Computed values

r2SCAN run on Zr₃NbC₄ in R3̄m, #166 finished: net magnetic moment μ = 0.00 μB/atom
r2SCAN run on Y₁₁ScCo₃₅GaB₂₄ in Cm, #8 (remark: the magnetic order is undecided) finished: net magnetic moment μ = 0.05 μB/atom
r2SCAN run on La₃SiN₄ in I4/mcm, #140 finished: net magnetic moment μ = 0.00 μB/atom
HSE06 run on ZnBeO₂ in P4₁2₁2, #92 finished: net magnetic moment μ = 0.00 μB/atom
PBEsol run on LiSr₃NbO₆ in R3̄c, #167 finished: net magnetic moment μ = 0.00 μB/atom
r2SCAN+rVV10 run on NaSc2Zr2C3Cl2 in R-3m finished: net magnetic moment μ = 0.00 μB/atom
r2SCAN run on NaCa₂CoN₃ in Cmcm, #63 finished: net magnetic moment μ = 0.00 μB/atom
r2SCAN+rVV10 run on NaPrTe₂ in I4₁/amd, #141 (remark: 4f moments left out) finished: net magnetic moment μ = 0.00 μB/atom
r2SCAN run on Ti₃₄N₄₁ in Amm2, #38 finished: net magnetic moment μ = 0.00 μB/atom
r2SCAN run on KVB₂O₆ in Cmc2₁, #36 finished: net magnetic moment μ = 0.00 μB/atom
r2SCAN run on MgPd₈Sb₂ in Immm, #71 finished: net magnetic moment μ = 0.00 μB/atom
r2SCAN+rVV10 run on GaB₄As₅ in I4̄m2, #119 finished: net magnetic moment μ = 0.00 μB/atom
r2SCAN run on IrPt3Ge4 in P21/m finished: net magnetic moment μ = 0.00 μB/atom
r2SCAN run on RhGeTe in Pbca, #61 finished: net magnetic moment μ = 0.00 μB/atom
r2SCAN run on Y₆MoO₁₂ in R3̄, #148 finished: net magnetic moment μ = 0.00 μB/atom
r2SCAN run on TmSbO₄ in P1̄, #2 (remark: 4f moments left out) finished: net magnetic moment μ = 0.00 μB/atom
r2SCAN run on Ba₃SnO₅ in I4/mcm, #140 finished: net magnetic moment μ = 0.00 μB/atom
r2SCAN+U run on K3MoO5 in P3m1 finished: net magnetic moment μ = 0.00 μB/atom
r2SCAN run on BaNiCu₄ in P6̄m2, #187 finished: net magnetic moment μ = 0.00 μB/atom
r2SCAN run on WIr₈Tl in Cmmm, #65 finished: net magnetic moment μ = 0.00 μB/atom
r2SCAN run on Rb₃GdSc₂O₆ in P6₃/mcm, #193 (remark: the magnetic order is undecided) finished: net magnetic moment μ = 0.58 μB/atom
r2SCAN run on NbMoAs₂S₄ in P2₁/c, #14 finished: net magnetic moment μ = 0.00 μB/atom
r2SCAN run on Ba6ZnAl9 in P3m1 finished: net magnetic moment μ = 0.00 μB/atom
r2SCAN run on HgB4Se4 in P-3m1 finished: net magnetic moment μ = 0.00 μB/atom